Formula & Space group & Method & Result \\
\hline
MnRhGeO6 & P42nm & r2SCAN+U & zz component of the Ge electric-field-gradient tensor in its principal axis system -2.24 ×10²¹ V/m²; asymmetry parameter η of the Ge EFG tensor 0.91; Ge quadrupolar coupling constant C$_{Q}$ (absolute value) 10.6 MHz; frequency of the uppermost Ge NQR line 1.65 MHz \\
RhNi$_{3}$Te$_{8}$ & C2/m, No. 12 & r2SCAN+rVV10 & zz component of the Rh electric-field-gradient tensor in its principal axis system 3.13 ×10²¹ V/m²; asymmetry parameter η of the Rh EFG tensor 0.20 \\